Simulation summary

[HSE12s] hexagonal LaAuGe (P63/mmc, No. 194): calculated energy gap = 0.00 eV
[LDA] rhombohedral Ga2CrAlO6 (R3, No. 146): highest spin moment of any atom = 2.970 μ_B
[rVV10] rhombohedral bismuth(III) telluride, Bi-site Ta (TaBi), sublattice concentration 1/14 (remark: doubtful: the moment doesn't fit the electron count, so bands are partly filled on this k-mesh): calculated widest gap in the density of states around E_F = 0.503 eV, calculated energy gap between occupied and unoccupied states = 0.000 eV; vs observed: undoped Bi2Te3 (R-3m): band gap = 0.15 eV (300 K)
[vdW-DF-cx] Cd4Hg3ZnS8 (Pm) (remark: doubtful: it includes the strain energy of another functional's geometry): formation energy from the elements = -0.60 eV atom⁻¹
[HSE06] Cd4S3Se (Pm), neutral Cd interstitial, 32-atom cell: calculated widest gap in the density of states around E_F = 1.070 eV, calculated energy gap between occupied and unoccupied states = 0.948 eV
[PBEsol] rhombohedral LaCu3S3 (R-3, No. 148), S-site Bi (BiS), sublattice concentration 1/12: substitution energy = 3.03 eV
[v2-sregTM] weissbergite (thallium antimony disulfide), (100)-oriented surface, 8.6 Å thin film: calculated energy gap = 1.44 eV; vs observed: bulk TlSbS2 (P-1): band gap = 1.54 eV (300 K, indirect, electroabsorption)
[HISS] BeAg2SiS4 (I-4): calculated widest gap in the density of states around E_F = 3.999 eV, calculated energy gap between occupied and unoccupied states = 3.999 eV
[r2SCAN+SOC] fluorite-type PtSn2, Pt-site Be (BePt), sublattice concentration 1/8 (remark: doubtful: it includes the strain energy of another functional's geometry): substitution energy = 2.41 eV
[LDA] tetragonal AgIn2PSe2 (I-4m2, No. 119), Se-site Bi (BiSe), sublattice concentration 1/10: calculated energy gap between occupied and unoccupied states = 0.000 eV
[WC] monoclinic TaPd3 (P21/m, No. 11), Pd-site Cu (CuPd) (site 4 of 4), sublattice concentration 1/24: density of states within about 0.4 eV of the Fermi energy = 0.450 states/eV per atom
[HSE06] rhombohedral Co3Zn2Ge2 (0001) (R-3m, No. 166), 19.3 Å thin film: density of states within about 0.2 eV of the Fermi energy = 0.335 states/eV per atom
[SevenNet-l3i5 (machine-learned potential)] hexagonal TaNiSi (10-10) (P-62m, No. 189), 15.9 Å thin film: surface formation energy = 2.51 J m-2
[r2SCAN+SOC] tetragonal In2Al3Sb5 (I-4m2, No. 119) (remark: doubtful: it includes the strain energy of another functional's geometry): formation energy from the elements = -0.25 eV atom⁻¹
[r2SCAN] tetragonal Ca2Ag5Zn2 (P4/mmm, No. 123): a-axis length = 4.329 Å, unit cell dimension c = 9.679 Å
[HSE06] tetragonal Fe2GeSi (110) (P4/mmm, No. 123), 3.9 Å thin film (remark: doubtful): work function Φ = 4.58 eV
[SCAN+rVV10] monoclinic ScSbO4 (001) (P21/c, No. 14), 10.5 Å thin film (remark: doubtful: it includes the strain energy of another functional's geometry): surface formation energy = 1.74 J m-2
[r2SCAN] LaYb3S6 (P21/m) (remark: doubtful): density of states within about 0.4 eV of the Fermi energy = 3.247 states/eV per atom
[HSE06] orthorhombic CuAg6Pd5Sn4 (Fmm2, No. 42): calculated energy gap = 0.00 eV
[AM05] tetragonal ScGa2AlN4 (P-4m2, No. 115), neutral Sc vacancy defect (VSc), supercell of 32 atoms (remark: doubtful: the moment doesn't fit the electron count, so bands are partly filled on this k-mesh): total magnetization of the cell = 0.878 μ_B, highest spin moment of any atom = 0.187 μ_B
[MS-B86bl] orthorhombic PdCu2Se4 (Imma, No. 74), neutral Se vacancy defect (VSe) (next to 3 Cu and 1 Pd), 28-site supercell, all Δμ = 0 relative to the elemental phases (remark: doubtful: it includes the strain energy of another functional's geometry): defect formation enthalpy ΔH_f = 0.53 eV
[PBEsol] tetragonal Rh5InAl4 (101) (P4/mmm, No. 123), 8.7 Å thin film: surface formation energy = 2.56 J m-2
[PBEsol+D3(BJ)] rhombohedral Mg2STe (R3m, No. 160), neutral Mg vacancy defect (VMg) (next to 1 S and 3 Te), 64-site supercell, all Δμ = 0 relative to the elemental phases (remark: doubtful: it includes the strain energy of another functional's geometry): defect formation enthalpy ΔH_f = 3.56 eV
[LAK] NaInSe2 (R-3m), Pb substituting for In, 1 in 7 (remark: doubtful: it includes the strain energy of another functional's geometry): substitution energy = 1.26 eV